According to DFT-r2SCAN, H_i in a-In-Zn-O (In:Zn = 5:1) (174-atom cell, configuration 5) (remark: a learned potential made the glass; not checked against measurements; the RPA puts such levels lower in energy) has a transition level below conduction band (+1/-1, between each charge's most stable site, counting only the hydride at -1) of -1.39 eV. According to r2SCAN+rVV10, the reaction MoCl5 → MoCl4* + Cl* at a full inhibitor layer of butanethiol (bound by BuSH + OH* → C4H9S* + H2O; 3.3 per nm²) on amorphous HfO<sub>2</sub> surface with an OH density of 6.7 nm⁻² (cell footprint 1.19 nm²) (remark: not checked against measurements; one patch of a glass that a learned potential made; other bonds change too) has a reaction energy (from the separated reactants to the adsorbed products) of -0.79 eV. According to optB88-vdW//rev-vdW-DF2, AlH(CH<sub>3</sub>) adsorbate on RuAl(100), Al-terminated (remark: the same calculation in rev-vdW-DF2 missed its lab check) has a formation energy (against Al(s) and CH4(g)) of 0.05 eV. According to HSE06 ΔSCF on r2SCAN+rVV10 geometries, a C atom (bonded to 2 O and C) of intact adsorbed acetic acid on bare InP(110) surface (areal coverage of 0.68 per square nanometer) (remark: not checked against measurements; less sure, as electrons probably drifted into a level that the hole pulls down) has a core-level C 1s binding-energy shift (relative to C bonded to 2 O and C in gaseous AcOH) of -1.39 eV. According to DFT-r2SCAN, Pca2₁ HfO<sub>2</sub> with 12.5% Y on cation sites, compensated by vacancies on 3.12% of O sites ((111) layer strained biaxially by 0%, random alloy modelled by a single Hf<sub>28</sub>Y<sub>4</sub>O<sub>62</sub> SQS, no domain walls, long axis as 1 and polarization direction as 3, fluorite taken as the nonpolar reference) (remark: not checked against measurements) has an elastic constant C44 of 78 GPa, an elastic constant C55 of 62 GPa and an elastic constant C66 of 103 GPa. At the ωB97M-V//ωB97X-D3(BJ) level, the electron-induced ion-pair dissociation of gaseous TaCl<sub>5</sub>(CO) into CO⁺ and TaCl<sub>5</sub>⁻ (remark: not checked against measurements) shows a thermochemical threshold energy at 0 K of 11.85 eV. According to optB88-vdW on rev-vdW-DF2 geometries, an ordered monolayer of the alkyne C20H38 (Si-H* + R-C≡CH → Si-CH=CHR*, R = octadecyl) on Si(111) surface whose outermost atoms are each bonded to one terminal H (remark: this kind of calculation missed its lab check) has a packing density with the lowest energy per molecule (out of 3.13, 3.91 and 5.21) of 3.91 molecules/nm². At the ωB97M-V/C-PCM//B3LYP-D4 with no outer waters level, the aqueous equilibrium [Zn(H2O)6]²⁺ + C3H5O3⁻ ⇌ [Zn(C3H5O3)(H2O)5]⁺ + H2O (ligand, in any protonation state: L-lactate) (remark: the same calculation in ωB97M-V/SMD missed its lab check) shows a log10 of the binding constant at 25 °C of 8.8. At the r2SCAN+rVV10 level, the 180° domain wall on (10-10) in wurtzite Al0.630Sc0.370N (the zigzag inversion boundary IDB*, one random arrangement of 216 sites) (remark: not checked against measurements) shows a wall energy of 161 mJ/m² and a mean barrier for the wall to move one step, held flat of 313 mJ/m². At the DFT-r2SCAN level, the F<sub>i</sub>–H<sub>i</sub> complex in IGZO (InGaZnO<sub>4</sub>) (P2/m, monoclinic) (Ga and Zn ordered in rows, charge 0, C1 symmetry, atom: the defect's H, with 1 O as neighbours) shows a distance H···F (to the nearest acceptor that the O-H faces) of 1.98 Å, a distance O···F (to the nearest acceptor that the O-H faces) of 2.24 Å and an angle O-H···F (to the nearest acceptor that the O-H faces) of 92 degrees. At the DFT-HSE06 level, wurtzite Al0.75Sc0.25N with Ge on 6.25% of the cation sites and compensating vacancies on 2.08% of the cation sites (stress-free, one quasi-random Al32Sc12Ge3N48 cell) (remark: the same calculation in r2SCAN+rVV10 missed its lab check) shows an optical permittivity perpendicular to c of 4.66 and an optical permittivity along c of 4.84. According to DFT-PBEsol, the band of the O-H stretch of OH bonded to Hf and Si (one mode per cell) at the reacting site before the step Hf-O-H* + SiH3(NiPr2) → Hf-O-SiH3* + HNiPr2 (earlier: HfCl4 binds at O-H and loses Cl as HCl, then H2O replaces the grafted group's Cl with OH, releasing HCl (three times)) on (101)-oriented alpha-cristobalite SiO<sub>2</sub> with 4.9 Q3 Si-OH surface sites per nm² (cell covering 1.6 square nanometres) (remark: such values missed their lab check in r2SCAN+rVV10) has a harmonic wavenumber of 3541 cm-1.